According to r²SCAN, S substituting for Al at the Σ3 (112)[1-10] symmetric tilt grain boundary in CsCl-type RuAl (1.15 solute atoms per nm²) has a minimum S-Ru distance of 2.32 Å, a minimum S-Al distance of 2.84 Å, a Bader charge qB of the S impurity of -0.65 e and a solute-induced expansion normal to the boundary (relative to the clean boundary) of 0.00 Å.